| Compound | Symmetry | System | Method | Remark | Result |
|---|---|---|---|---|---|
| gas-phase reaction SiCl2(thf) → SiCl2 + THF | - | thf: tetrahydrofuran | a collision-limit estimate on ωB97M-V//PBE0-D3(BJ) | not checked against measurements | log10 k∞ (s⁻¹), upper bound, 200 °C 9.8; log10 k∞ (s⁻¹), upper bound, 300 °C 11.3; log10 k∞ (s⁻¹), upper bound, 400 °C 12.4 |
| bare TiN (100) substrate | - | C atom (bonded to H and 2 C; one of 2 alike) of intact adsorbed CoCp(CO)2, θ = 0.86 nm⁻² | RPBE ΔSCF on r2SCAN+rVV10 geometries | its lab check passed, but had no case like this; partly dissociated, with a bond stretched by over 18% | C 1s core-level binding energy relative to EF (calibrated against one experimental peak) 283.90 eV |
| the gas-phase dissociative ionization e⁻ + NiCl2(C2H4) → NiCl2⁺ + C2H4 + 2 e⁻ | - | - | PBE0-D3(BJ)//ωB97X-D3(BJ) | not checked against measurements; a ground state's spin is unsure | minimum energy thermochemically required for the reaction at 0 K 11.89 eV |
| polar orthorhombic (Pca21) HfO2 with Sc on 6.25% of the cation sites and compensating vacancies on 1.56% of the O sites | - | film orientation (111), -3% biaxial strain, Hf30Sc2O63 simulation cell, one quasi-random structure | DFT (PBEsol) | not checked against measurements | calculated Eg (counting any defect levels) 3.43 eV |
| m-hafnium dioxide | - | substitutional C on the O site (C_O), charge -2, at a 4-fold site of O, C1 symmetry, atom: the defect's C, with 4 Hf as neighbours | r2SCAN meta-GGA | - | Einstein wavenumber ν̃_E in the stiffest direction with the remaining atoms held fixed 810 1/cm; Einstein wavenumber along the intermediate principal axis (all other atoms fixed) 694 1/cm; Einstein wavenumber along the softest principal axis (all other atoms fixed) 656 1/cm |
| the reaction Rh(EtCp)(chd)* → Rh(cyclo[CH2CHCHCHCHCH])(EtCp)* + H* on Rh(111) | - | chd: 1,3-cyclohexadiene | optB88-vdW//rev-vdW-DF2 | this method puts whole depositions too far uphill | reaction energy with each species adsorbed separately -2.11 eV |
| gaseous ClCO | - | name: chloroformyl radical | binary-encounter-Bethe (BEB) theory on Hartree-Fock orbitals with an ωB97M-V threshold | not checked against measurements | electron-impact total ionization cross section (TICS) at 100 eV 5.58 Å²; electron-impact total ionization cross section (TICS) at 200 eV 4.61 Å²; electron-impact total ionization cross section (TICS) at 500 eV 2.78 Å²; electron-impact total ionization cross section (TICS) at 1000 eV 1.71 Å² |
| amorphous In-Ga-Zn oxide (In:Ga:Zn = 1:1:2) | - | defect-free, quenched sample 3 | HSE06 ΔSCF on r2SCAN geometries | such values missed their lab check; a learned potential made the glass | change in the mean O 1s − In 3d binding energy difference relative to crystalline In2O3 0.09 eV; change in the average O 1s − Ga 2p binding energy difference relative to crystalline β-Ga2O3 -0.29 eV; change in the mean O 1s − Zn 2p binding energy difference relative to crystalline ZnO -0.34 eV |
| MoCl3 adsorbed on Si-terminated Mo3Si(110) | - | - | r2SCAN+rVV10//rev-vdW-DF2 | the same calculation in rev-vdW-DF2 missed its lab check on binding energies | G_ads (harmonic), 10 Pa, 200 °C -2.43 eV; G_ads (harmonic), 10 Pa, 300 °C -2.14 eV; G_ads (harmonic), 10 Pa, 400 °C -1.86 eV |
| vanadium disilicide | P6_222, hexagonal | O substituting for Si in an off-center position | r2SCAN meta-GGA | - | ΔV_rel, 243-site supercell 2.2 Å³; d_min(defect–Si) 1.71 Å; off-center displacement of the O defect atom 1.15 Å; Q_Bader(O), defect atom -1.47 e |
| bare (0001) surface of α-Al2O3 | - | ordered monolayer of the alcohol C18H38O (R-OH → RO* + H*, R = octadecyl, H* on a surface anion), 5.11 × 10¹⁴ molecules/cm², 1 per cell | optB88-vdW on rev-vdW-DF2 geometries | not checked against measurements | monolayer formation energy per molecule from the uncoated substrate and the vapor (negative values favorable) -3.71 eV |
| a-InGaZnO (In:Ga:Zn = 1:3:6) | - | Ga atom (neighbours O at 1.82, 1.82 and 1.82 Å; nearest metal Zn at 2.97 Å; 1.83 Å from the defect) with the most spin in its sphere at an O vacancy (charge +1; the missing O was bonded to 1 Ga and 3 Zn; nearest metals Ga at 1.8 Å, Zn at 1.9 Å, Zn at 2.3 Å, Zn at 2.7 Å and Zn at 3.0 Å) | r2SCAN meta-GGA | a learned potential made the glass; this form is never the stable one in HSE06 | s-channel spin population in the atom's projector augmented-wave sphere 0.056 electrons; p-projected spin density integrated over the atomic PAW sphere 0.084 electrons; d-orbital spin population in the atom's PAW sphere 0.012 electrons |
| clean (110) surface of NiAl | - | tetrakis(dimethylamido)hafnium adsorbed, cell footprint 0.92 nm², gas pressure set to 10 Pa | transition-state theory on optB88-vdW//r2SCAN+rVV10 | not checked against measurements; crowded by its periodic images | common logarithm of the fraction of sites occupied by the intact molecule at equilibrium at 250 °C, disregarding reactions 0.0 |
| interstitial H near the interface of amorphous HfO2 on amorphous In3GaZn2O8 | - | 0.1 Å into the amorphous HfO2 from interface 2, bonded to 1 O at charge +1, bonded to 1 Hf + 1 In at charge -1 | HISS | one site in one model; a metastable level in HSE06; its depth differs with its charge; the same calculation in HSE06 missed its lab check | defect level (0/-1) above EV of a-In3GaZn2O8 1.72 eV |
| W((CH3)3CN)(N(CH3)2) adsorbed on Si-terminated tetragonal WSi2(112) | - | - | r2SCAN+rVV10//rev-vdW-DF2 | the same calculation in rev-vdW-DF2 missed its lab check | formation energy relative to W(s), CH4(g), NH3(g) and H2(g) 3.37 eV |
| HfZrO4 | Pc | F on O's site next to N on O's site, polar orthorhombic phase, Hf and Zr in alternate (001) planes, charge -2, on the O site with 2 Zr at 2.04 to 2.16 Å and 1 Hf at 2.13 Å and the O site with 2 Hf at 2.12 to 2.24 Å and 2 Zr at 2.15 to 2.26 Å, atom: Zr with 5 O at 2.11 to 2.29 Å, 1 N at 2.13 Å and 1 F at 2.23 Å, 2.1 Å from the defect | r2SCAN meta-GGA | - | ground-state q_Bader(Zr) 2.48 e; Bader charge difference Δq of Zr (defective minus pristine crystal) -0.19 e |
| β-Si3N4(0001) slab terminated by 6.0 NH2 and 6.0 NH per square nanometer of surface | - | N atom (in AlCl2H5HfN3; bonded to 2 H, Al and Hf) of the adsorbed product of the step Hf-N-H* + AlCl3 → Hf-N-AlCl2* + HCl (earlier: HfCl4 binds at N-H and loses Cl as HCl, then NH3 replaces the grafted group's Cl with NH2, releasing HCl (three times)), θ = 0.67 nm⁻² | PBEsol ΔSCF on r2SCAN+rVV10 geometries | its lab check passed, but had no case like this; the product may have lower forms | N 1s binding energy (referenced to the vacuum level of the adsorbate-free surface, calibrated to one measured line) 402.14 eV; XPS chemical shift of N 1s from the substrate component 1.59 eV |
| [Sr(NO3)(H2O)8]+ (solvent: water) | - | capped square antiprismatic, singlet, ligand bound by 1 O; ligand, in any protonation state: nitrate | ωB97M-V/SMD//B3LYP-D4 with no outer waters | - | Wiberg bond order of the Sr–O bond to the ligand 0.05; smallest Sr–O(water) Wiberg bond index (WBI) 0.04; WBI_max(Sr–OH₂) 0.05 |
| amorphous In-Ga-Zn oxide (In:Ga:Zn = 2:3:1) | - | Ga atom (bonded to 4 O; 2.72 Å from the defect) at interstitial H (charge +1; as a hydroxyl; nearest metals Ga at 2.6 Å, In at 2.6 Å, Ga at 2.7 Å, In at 2.8 Å and In at 3.0 Å) | HSE06 on r2SCAN geometries | such values missed their lab check; a learned potential made the glass | ⁷¹Ga quadrupolar coupling constant C_Q 16.3 MHz |
| Cl_O in a-Ga2O3 | - | O site originally coordinated by three Ga atoms at 1.86, 1.86 and 1.89 Å | HISS | a learned potential made the glass; not checked against measurements; one site in one model; may include the glass's own relaxation; includes a lasting rearrangement of the glass | transition level ε(1+/1-) measured down from the CBM 0.40 eV |
| alpha-cristobalite SiO2(101) with a surface Cl concentration of 4.9 atoms nm⁻² | - | reaction Cl* + BuSH → SBu* + HCl (BuSH = butanethiol), lateral cell area: 1.63 nm² | ωB97M-V//r2SCAN+rVV10 with a CCSD(T) cluster correction | not checked against measurements | energy change of reaction from isolated reactants to adsorbed products -0.06 eV; reaction energy from the separated reactants to the separated products 0.20 eV; E_des of the gaseous product 0.26 eV |
| otherwise clean Si(001)-2×1 with rebonded SB steps | - | reaction Cl* + H* → HCl(g) (recombinative desorption) at two neighbouring rebonded atoms at a step's foot (Ge-Cl and Ge-H), 4.73 nm² cell | HSE06-D3(BJ)//r2SCAN+rVV10 | not checked against measurements; a structure isn't fully relaxed; the steps were kept buckled, though a level form with spins is lower in some methods | energy of reaction to the separated products 2.08 eV |
| Cu (111), bare | - | TaCl5 adsorbed, cell footprint 0.88 nm², gas pressure set to 10 Pa | transition-state theory on optB88-vdW//r2SCAN+rVV10 | not checked against measurements | common logarithm of the fraction of sites occupied by the intact molecule at equilibrium at 250 °C, disregarding reactions -3.9 |
| SiH2I2* dissociation into SiHI2* and H* on the Si-terminated (112) surface of tetragonal MoSi2 with 12.1 preadsorbed O atoms per nm² | - | simulation cell of 1.24 nm² in the surface plane | harmonic transition-state theory on optB88-vdW//rev-vdW-DF2 | the same calculation in rev-vdW-DF2 missed its lab check on clean surfaces' barriers; the surface itself rearranges; the layer has a lower arrangement that the search missed; may include a further rebuilding of the surface | log10 of the forward rate constant in s⁻¹ at 200 °C 1.9; log10 of the forward rate constant in s⁻¹ at 300 °C 3.7; log10 of the forward rate constant in s⁻¹ at 400 °C 5.0; log10 kb (s⁻¹ per site, unit coverages) at 300 °C 1.5 |